Simulation summary

At the r²SCAN level, La7Pd5In6Ge3 (space group P-6) shows a formation energy of -0.90 eV per atom.

According to r²SCAN, CeYCu2Si2 (space group P-3m1) has a formation energy of -0.69 eV per atom.

At the r²SCAN level, Rb3Pu(AsO4)2 (space group C2/m) shows a formation energy of -2.12 eV per atom.

At the r²SCAN level, Mn3P2 (space group Pnma) shows a formation energy of -0.55 eV per atom.

According to r²SCAN, YGeF7 (space group P21) has a formation energy of -3.48 eV per atom.

According to r²SCAN, La3AuC (space group P21/m) has a formation energy of -0.45 eV per atom.

According to r²SCAN, Ba2Pd4In3Sn (space group P-4m2) has a formation energy of -0.69 eV per atom.

According to r²SCAN, Y3Zn4Ga4 (space group Immm) has a formation energy of -0.58 eV per atom.